Computed values

HSE run on O vacancy in the near-interface region of crystalline monoclinic HfO₂(001) on amorphous SiO₂, 0.5 Å into the monoclinic HfO2 from interface 2, at a site bonded to 2 Hf + 1 Si (remark: one site in one model; includes a wider rearrangement of the stack; this method missed its lab check; includes rebonding) finished: vertical level above the valence band of monoclinic HfO₂, charge +1 to 0 = 5.37 eV, E_relax after vertical transition (+1 → 0) = 2.03 eV, vertical level above the valence band of monoclinic HfO₂, charge 0 to +1 = 1.34 eV, E_relax after vertical transition (0 → +1) = 2.00 eV, configuration coordinate displacement ΔQ for the +1/0 transition = 19.3 amu^½ Å